crystal, space group, case, method, remark, surface energy [J m⁻²]
IrB₂, C2/m, (201̄) slab, DFT-r2SCAN, -, 0.98
TbNi₂Si₂, I4/mmm, "(001) slab, NSP calculation", DFT-r2SCAN, -, 1.88
Y₅Nb₂O₁₂, P1̄, (001) slab, DFT-r2SCAN, -, 1.09
Y4Ti3SnO14, R-3m, (10-11) surface, DFT-r2SCAN, -, 1.31
w-AlN, -, (101̄0) slab, r²SCAN+rVV10, -, 2.62
K₂Ca₂(CO₃)₃, R3, (022̄1) slab, r²SCAN+rVV10, perhaps lowered by a distortion, 0.69
Zn4InGaO7, P63/mmc, (11-21) surface, DFT-r2SCAN, -, 1.27
CuPt₅Se₈, F4̄3m, (311) slab, DFT-r2SCAN, -, 0.68